DFT results

HSE06 gives Tl4ZnHgSn2S8 [P2] a formation energy referenced to the C2 phases of Tl2HgSnS4 and Tl2ZnSnS4 of 8.550 meV per atom.